DFT results

CoH(PF3)4* ⟶ CoH(PF3)3* + PF3* on Co/Si-terminated CoSi(100) with an I areal density of 3.8 atoms per nm², 1.56 nm² cell by r²SCAN+rVV10//rev-vdW-DF2 (remark: the same calculation in rev-vdW-DF2 missed its lab check on clean surfaces' barriers; the search may have missed a lower arrangement of the layer; the slab's lower magnetic state isn't used) → activation energy from the adsorbed reactant 1.53 eV, ETS − E(gas-phase reactant) 0.63 eV
RuSi (Pm-3m, no. 221), Ti dopant on a Si site (TiSi), rich limits set by the pure elements or spontaneous vacancies, ignoring other compounds by PBEsol on r²SCAN geometries (remark: not checked against measurements) → solution energy of Ti under Ru-rich conditions, relative to bulk Ti -1.55 eV, solution energy of Ti under Si-rich conditions, relative to bulk Ti -0.63 eV
parallel bilayer GaS sliding from the AbbA BccB to the AbbA CaaC configuration, at +4% biaxial strain, sites lettered from the bottom, anions in capitals by r²SCAN+rVV10 (remark: not checked against measurements; the shear stress is rough) → peak shear stress between the layers 335 MPa
a-SiO2 carrying 1.4 free OH nm⁻², reaction Si(CF3COO)4* + 4 H* (on O) → Si vacancy holding 4 H + Si(CF3COO)4(g) at a top Si atom (originally bonded to 4 O), 1.45 nm² cell by rev-vdW-DF2//r²SCAN+rVV10 (remark: not checked against measurements; a state is an ion pair, not a neutral adsorbed molecule; a state may be metastable; another Si also takes a fifth neighbour, which the equation doesn't show; crowded by its periodic images; one patch of a glass that a learned potential made; the site is in a strained three-membered ring; the surface is metastable, as it has a lower form) → ΔE_des of the etch product 1.73 eV
a shorted capacitor of wurtzite AlN (0001) between Pt(111) electrodes, 8 cation planes thick, fcc Pt strained to fit the film, abrupt single-domain model, with 1/3 N removed and 1/3 O added for each outermost cation at its top interface, polarized toward the top interface by r²SCAN+rVV10 (remark: not checked against measurements; an electrode reconstructed; an electrode reconstructed in the reference capacitor) → Φn(top interface) − Φn(stoichiometric top interface) -0.80 eV
Si(100)-(2×1), with one H on each dimer atom, reaction Si-H* + MgCp2 → Si-C5H5* + MgH(C5H5) (ligand's swap with surface hydrogen), 1.18 nm² cell by HSE06-D3(BJ)//r²SCAN+rVV10 (remark: its k-points omit Γ, so the gap may be too wide) → computed band gap of the thin slab before the reaction step (surface states included) 2.12 eV, pre-reaction HOMO level of the slab relative to E_vac -5.50 eV, E_LUMO of the slab vs. vacuum (before the step) -3.38 eV, computed E_gap (thin slab, incl. surface states, TS) 2.07 eV, computed E_LUMO − E_HOMO of the thin slab after the step (surface states counted, any volatile product removed) 2.12 eV, position of the slab's highest filled level on the vacuum scale following the reaction and release of any volatile product -5.42 eV
surface step AlH2(N(CH3)3)* → AlH(N(CH3)3)* + H* on the Al-terminated Ni2Al3(10-11) surface by r²SCAN+rVV10//rev-vdW-DF2 (remark: the same calculation in rev-vdW-DF2 missed its lab check) → activation energy from the adsorbed reactant 0.44 eV
zircon (ZrSiO4), Se dopant on an O site (SeO), with the pure elements as reservoirs by r²SCAN with HSE06 band edges (remark: not checked against measurements) → defect formation energy at mid-gap 7.21 eV, equilibrium charge state for a mid-gap Fermi level 0.00 e
silicon diffusion along the (11-22)[1-100] symmetric tilt grain boundary in hexagonal close-packed ruthenium by GGA-PBEsol (remark: the same calculation in r2SCAN missed its lab check) → Si–V pair migration energy along [1-100] (Ru sites) 1.86 eV, Si–V pair migration energy along [11-2-3] (Ru sites) 1.59 eV, Si interstitial/interstitialcy migration energy, [1-100] direction 3.26 eV, Si interstitial/interstitialcy migration energy, [11-2-3] direction 2.89 eV
free-standing Hf0.5Zr0.5O2 slab (parent phase: polar orthorhombic Pca21, orientation: (100), cation layers: 6), polar axis c, Hf and Zr in alternate planes, 1×2 cell, bare, doped with 2 Sm for Hf and 1 O vacancy per 51 Å² cell, dopants in the outermost cation layer at the face with the lower vacuum level before doping by LDA on r²SCAN+rVV10 geometries (remark: the same calculation in r2SCAN+rVV10 missed its lab check; the doped film is only metastable; the doped film is only metastable with the dopants in the middle; includes a rearrangement of a face with the dopants in the middle) → E_seg (vs. film center, < 0 favorable) -0.738 eV per Sm
ZrHfO4 (Pc, no. 7), H-W pair (H_i–W_Hf), net spin 1 μB at charge +2 and 2 μB at charge +1, in a metastable form at charge +2 by r²SCAN (remark: the pair isn't bound at some charges; such values missed their lab check) → PL FWHM (0 K, electron capture, initial charge +2) 0.52 eV
gas-phase abstraction Si(CH3)3(N(CH3)2) + Br → Si(CH3)3(N(CH2)(CH3)) + HBr by collision-limit rate theory on ωB97M-V//ωB97X-D3(BJ) (remark: no saddle was found, and the real rate may be far lower) → upper bound on log10(reaction probability per collision) at 100 °C (high-pressure limit) -0.9, upper bound on log10(reaction probability per collision) at 200 °C (high-pressure limit) -0.5, upper bound on log10(reaction probability per collision) at 300 °C (high-pressure limit) -0.2, upper bound on log10(reaction probability per collision) at 400 °C (high-pressure limit) -0.1
the Si vacancy on Mo/Si-terminated C11b MoSi2(110), ideal cut by PBEsol + transition-state theory with r²SCAN vibrations (remark: the same calculation in r2SCAN missed its lab check on pure metals' adatoms; this ideal face wouldn't be stable in equilibrium) → log10 D_defect (cm²/s) at 300 °C, ∥ [-110] -8.3
a single Ag adatom on Ta(110) under 3% of biaxial compression by GGA-PBEsol (remark: not checked against measurements) → ΔE_hop, easy direction 0.273 eV
isolated Mn(ads) on biaxially strained Ni(111) (ε = −1.5%, compressive) by RPBE → adatom–Ni bond length (shortest) at the most stable site 2.41 angstrom, had at the global-minimum site (zero at the clean surface's outermost atom) 1.92 angstrom, net atomic charge from Bader analysis at the most stable site 0.54 e, adatom local spin magnetic moment, magnitude, by Hirshfeld analysis at the energetically most favourable site 4.38 μB, hcp-hollow energy minus fcc-hollow energy -0.018 eV
a-InGaZnO (In:Ga:Zn = 2:3:1), O atom (bonded to 2 Ga and 1 Zn; 3.00 Å from the defect) at interstitial H (charge -1; as H on metal; nearest metals Zn at 1.7 Å, Ga at 2.0 Å, In at 2.2 Å, In at 2.3 Å and Zn at 2.9 Å) by r²SCAN (remark: not checked against measurements; a learned potential made the glass; usually not the lowest form at this charge; without the cell's charged background, about 0.2 eV higher per unit of positive charge; with the core hole its sign may differ) → initial-state chemical shift of the O 1s binding energy from its mean in the defect-free film -0.05 eV, initial-state O 1s core-level shift (CLS) from the same atom's binding energy in the pristine structure 0.03 eV
non-crystalline ZrF4, reaction ZrBr* + F* + SiBr4(g) → ZrBr2* + SiFBr3(g) at a top Zr atom (originally bonded to 6 F), 1.39 nm² cell by HSE06-D3(BJ)//r²SCAN+rVV10 (remark: not checked against measurements; one site of one small amorphous model) → ligand-uptake reaction energy 0.03 eV
aqueous cleavage of the Si-O bond of Si(OH)3-OAs(OH)2 (a cluster model of arsenic-doped oxide) by HO2⁻ (keeping its O-O bond), 3 further explicit waters, etchant at 1 mol/L, associative path by ωB97M-V/SMD//B3LYP-D4 (remark: this method missed its lab check) → maximum Gibbs energy rise from the reactants or any minimum to a later transition state at 25 °C 39.3 kJ mol⁻¹, common logarithm of the transition-state theory (TST) rate per bond per second in 1 molar etchant at 25 °C 5.9, dilute-limit log k at 25 °C (k = second-order Eyring rate constant per bond in M⁻¹ s⁻¹) 8.0
bare TiN(100), Cl atom (bonded to Ti of the surface) of the adsorbed product of the step BCl3 → BCl2* + Cl*, coverage 0.86 per nm² by PBEsol ΔSCF on r²SCAN+rVV10 geometries (remark: not checked against measurements; the product may have lower forms) → ΔBE(Cl 2p3/2) vs. Cl bonded to B in BCl3(g) (adsorbate-free surface work function Φ added) -5.97 eV
the reaction SiIN(C(CH3)(NCH(CH3)2))(CH(CH3)2)* → iPr-amd* + SiI* on Ni/Si-terminated NiSi(010) (axes b < a < c), iPr-amd: N,N'-diisopropylacetamidinate by harmonic transition-state theory on r²SCAN+rVV10//rev-vdW-DF2 (remark: the same calculation in rev-vdW-DF2 missed its lab check on barriers; the surface itself rearranges; only an estimate, as no saddle converged) → 200 °C forward rate constant, log10(k/s⁻¹) 11.7, 300 °C forward rate constant, log10(k/s⁻¹) 12.0, 400 °C forward rate constant, log10(k/s⁻¹) 12.2, log10 of the site-normalized backward rate constant in s⁻¹ at unit coverages, 300 °C 4.6
clean β-Si3N4(0001) surface, C atom (bonded to N and 3 C) of intact adsorbed Ta(NtBu)(NEt2)3, coverage 0.67 per nm² by r²SCAN+rVV10 (remark: the surface is metastable, as it has a lower form) → d(C–N) 1.44 angstrom, C–C bond length 1.53 angstrom, height z (z = 0 at the top heavy atom of the adsorbate-free surface) 3.3 angstrom
(2×1)-reconstructed Ge(100) surface with one Ge–OH and one Ge–H per dimer, all Ge–OH on the same side of the row, Ta atom (in C8H24N4Ta; bonded to 4 N, and to O of the surface) of the adsorbed product of the step O-H* + Ta(NMe2)5 → O-Ta(NMe2)4* + HNMe2, coverage 0.78 per nm² by PBEsol ΔSCF on r²SCAN+rVV10 geometries (remark: its lab check passed, but had no case like this; its calibration, in a metal, may not carry over; the product may have lower forms; less sure for a transition metal in a compound) → BE(Ta 4f7/2) relative to E_vac of the surface prior to adsorption (single-line experimental calibration) 28.67 eV
a-InGaZnO (In:Ga:Zn = 10:1:1), O atom (neighbours Ga at 2.03 Å (which has 5 O), In at 2.11 Å (6 O), In at 2.16 Å (6 O)), defect-free, quenched sample 6, rearranged to a lower form, 1 eV broadening, energy scale calibrated to ZnO's measured peak by LAK with a full core hole on r²SCAN geometries (remark: such values missed their lab check; a learned potential made the glass) → O K-edge absorption onset at a cross section of 0.25 Mb 531.27 eV, intensity-weighted mean energy of the O K-edge absorption (528–548 eV) 538.38 eV, 1st peak energy in O K-XANES (of 5 peaks) 533.3 eV, position of the 2nd of 5 oxygen K-edge absorption peaks 536.5 eV, O K-edge photoabsorption peak location (no. 3 of 5) 539.9 eV, O K-edge XANES peak energy (peak 4 of 5) 542.1 eV
α-Al2O3 (R-3c), Hf on Al's site next to Mg on Al's site, in its lowest form at each charge by HSE (remark: the supercell may bias an open shell's anisotropy; not checked against measurements) → change in defect formation energy at -1.5% volumetric strain under hydrostatic deformation, charge state +1, Fermi level at the VBM 372 meV, change in defect formation energy at +1.5% volumetric strain under hydrostatic deformation, charge state +1, Fermi level at the VBM -364 meV, change in defect formation energy at -2% biaxial strain in the (001) plane for charge state +1, with the Fermi level at the VBM 912 meV, change in defect formation energy at +2% biaxial strain in the (001) plane for charge state +1, with the Fermi level at the VBM -688 meV, ΔE_form (-1% strain, uniaxial stress ∥ [100], q = +1, EF at VBM, most stable orientation) 148 meV, ΔE_form (+1% strain, uniaxial stress ∥ [100], q = +1, EF at VBM, most stable orientation) -139 meV